Calculated properties

Formula; System; Functional; Remark; Result
low-density non-crystalline InGaZnO₄ (mass density 5.24 g/cm³); "Zn atom (bonded to 5 O; 3.95 Å from the defect) at an O vacancy holding two H (charge 0; as two H on metals; the missing O was bonded to 2 In and 2 Zn; nearest metals In at 1.9 Å, In at 2.2 Å, Zn at 2.3 Å, Zn at 2.3 Å and Ga at 3.4 Å)"; LAK on r2SCAN geometries; "such values missed their lab check; a learned potential made the glass"; quadrupole coupling C_Q of ⁶⁷Zn 13.4 MHz
amorphous In-Ga-Zn oxide (In:Ga:Zn = 1:1:4); Zn atom (bonded to 4 O at 1.88 to 2.08 Å), defect-free, quenched sample 4; r2SCAN with semicore states; "such values missed their lab check; a learned potential made the glass"; quadrupole coupling C_Q of ⁶⁷Zn 35.2 MHz
non-crystalline In–Ga–Zn oxide with [In]:[Ga]:[Zn] = 1:3:6; Zn atom (bonded to 3 O at 1.83 to 1.90 Å), sample 3, generated by quenching, no defect introduced; r2SCAN; "such values missed their lab check; a learned potential made the glass"; "quadrupole coupling C_Q of ⁶⁷Zn 56.7 MHz; field-gradient asymmetry η 0.23"
non-crystalline In–Ga–Zn oxide with [In]:[Ga]:[Zn] = 2:1:3; "Zn atom (bonded to 4 O; 2.84 Å from the defect) at interstitial H (charge -1; as H on metal; nearest metals Ga at 1.7 Å, Zn at 2.0 Å, Zn at 2.4 Å, Zn at 2.8 Å and Zn at 3.2 Å)"; r2SCAN; "such values missed their lab check; a learned potential made the glass; usually not the lowest form at this charge"; "quadrupole coupling C_Q of ⁶⁷Zn -26.4 MHz; field-gradient asymmetry η 0.78"
amorphous In-Zn-O with In:Zn = 1:3; "Zn atom (with a share of the trapped electrons; neighbours O at 1.95 and 1.96 Å; nearest metal In at 2.72 Å; 1.53 Å from the defect) at an O vacancy holding one H (charge -1; as H on metal; the missing O was bonded to 1 In and 3 Zn; nearest metals Zn at 1.5 Å, Zn at 2.0 Å, Zn at 2.1 Å, In at 2.1 Å and In at 3.5 Å)"; r2SCAN; "such values missed their lab check; a learned potential made the glass; it may ionize in a larger cell; metals trap two of the electrons, and in HSE06 such forms are almost never as stable as charge +1"; "quadrupole coupling C_Q of ⁶⁷Zn 41.2 MHz; field-gradient asymmetry η 0.21"
amorphous Ga-Zn-O with Ga:Zn = 1:5; "Zn atom (bonded to 4 O; 2.58 Å from the defect) at interstitial H (charge -1; as a hydroxyl; nearest metals Zn at 2.4 Å, Zn at 2.4 Å, Zn at 2.6 Å, Zn at 2.6 Å and Zn at 2.7 Å)"; LAK on r2SCAN geometries; "such values missed their lab check; a learned potential made the glass; metals trap two of the electrons, and in HSE06 such forms are almost never as stable as charge +1; includes a lasting rearrangement of the glass"; quadrupole coupling C_Q of ⁶⁷Zn 23.7 MHz